Computed values

Task: estimate the r2SCAN+rVV10 result for CaAu2GeS4 in I222.
Answer: DOS effective mass m*_DOS (holes) 0.66 m_0, effective valence band density of states (300 K) 1.4e+19 cm⁻³ and splitting of the top two valence bands 0.88 eV

Q: What does r2SCAN+rVV10 shifted to the HSE06 gap give for Ba8Te4Se3S in R-3m?
A: The calculated absorption onset energy minus bandgap is 0.33 eV, the photon energy hν at the 10 per micron onset of direct absorption is 2.97 eV, the 589 nm absorption coefficient due to k-conserving transitions is 0.00 per μm and the theoretical maximum power conversion efficiency of a 0.5 μm thick solar cell from direct absorption is 7.6 %.

Q: What does r2SCAN meta-GGA give for the 99Ru Mössbauer spectrum of Zr2V3Ru in P6_3/mmc?
A: The Ru Mössbauer shift δ (w.r.t. Ru metal) is 0.34 mm/s, the Ru quadrupole interaction eQV_zz is 0.76 mm/s, the principal component of the electric field gradient at the ruthenium site is 9.79 ×10²¹ V/m² and the EFG asymmetry parameter η at the Ru site is 0.01.

Q: What does r2SCAN+rVV10 give for SrSnO2 in Pmmn (remark: elastically unstable)?
A: The mass density is 4.82 g/cm3.

Task: estimate the r2SCAN+U result for Ba4YNp3O12 in C2/m.
Answer: max. atomic-sphere spin moment ms 2.56 μB

Task: estimate the r2SCAN meta-GGA result for CaNiGe3 in Cmmm.
Answer: principal component of the electric field gradient at the calcium site -0.72 ×10²¹ V/m², EFG asymmetry parameter η at the Ca site 0.77, magnitude of CQ(Ca) 0.706 MHz, max. NQR freq. (Ca) 0.142 MHz, principal component of the electric field gradient at the nickel site -4.55 ×10²¹ V/m² and EFG asymmetry parameter η at the Ni site 0.35

Task: estimate the r2SCAN+rVV10 shifted to the HSE06 gap result for CaAl2Te4 in Cccm.
Answer: refractive index extrapolated to infinite wavelength 2.69, high-frequency dielectric constant ε∞ 7.25, refractive index at a wavelength of 589 nm 2.94, birefringence Δn at long wavelengths 0.203, birefringence at 589 nm 0.263 and photon energy hν at the 1 per micron onset of direct absorption 3.06 eV

Q: What does r2SCAN+U give for Na2Ni2MnO6 in C2/m?
A: The DOS effective mass md* of the conduction band is 7.2 m_0, the CB effective density of states at 300 K is 4.9e+20 cm⁻³, the energy separation to the next conduction band of the same spin is 0.35 eV, the effective mass of holes is 2.8 m_0, the DOS effective mass m*_DOS (holes) is 7.4 m_0 and the effective valence band density of states (300 K) is 5e+20 cm⁻³.

Q: What does HSE06 hybrid DFT give for CsNaPtCl6 in P312?
A: The calculated VBM–CBM gap is 3.6 eV.

Task: estimate the r2SCAN meta-GGA result for the 237Np Mössbauer spectrum of NpNiSn in Pnma.
Answer: Np Mössbauer shift δ (w.r.t. NpAl2) 9 mm/s

Task: estimate the r2SCAN meta-GGA result for Ca2Cu3GaAl4 in P-4m2.
Answer: reflection dip wavelength λ_dip 420 nm and R_min at the reflectivity dip 47 %

Task: estimate the r2SCAN meta-GGA result for Rh2Sn in Pnma.
Answer: density of states at the Fermi level with spin-orbit coupling 0.58 per eV per atom